1. Ga2MgTe2Se2 (space group C2, #5): MS1 electron band mass 0.21 m₀